Formula	Symmetry	Theory	Result
rutile RuO2(100)/hexagonal MoTe2(0001) interface	-	r²SCAN+rVV10	shortest interfacial contact distance 3.07 Å; interface dipole barrier 0.891 eV
In0.375Ga0.625As0.4375Sb0.5625/In0.125Al0.875As0.1875Sb0.8125 on InAs(001)	-	HSE06 + spin-orbit coupling	conduction band offset ΔEc (positive if lower in the first layer) 0.908 eV; valence band offset ΔEv (positive if lower in the second layer) 0.250 eV; calculated band gap Eg of the first layer 0.323 eV; calculated band gap Eg of the second layer 1.48 eV
cubic LuS(100)/orthorhombic AlGaN2(010) [wurtzite (10-10)] interface, fit 4	-	r²SCAN+rVV10	shortest interfacial contact distance 2.15 Å; interface dipole barrier -1.44 eV
Tl2Ge2O7(001) surface	Imma, No. 74	r2SCAN meta-GGA	γ_surf 0.99 J m⁻²